Task: estimate the MACE-MPA-0 (machine-learned potential) result for L12 HfPt3 in Pm-3m.
Answer: lowest optical phonon at the zone centre (negative if imaginary) 121.7 cm⁻¹

Task: estimate the DFT-PBEsol result for PbGe4S2Se3 in R3m.
Answer: lowest optical phonon at the zone centre (negative if imaginary) 25.73 cm⁻¹

Task: estimate the DFT-r2SCAN result for TaAu in P4/nmm (uniaxial strain ∥ [100]: +1.2%).
Answer: lowest optical phonon at the zone centre (negative if imaginary) 43.75 cm⁻¹

Task: estimate the DFT-PBEsol result for Ag2O3 in Fdd2 (biaxially strained by -2% in the (100) plane).
Answer: lowest optical phonon at the zone centre (negative if imaginary) 104.9 cm⁻¹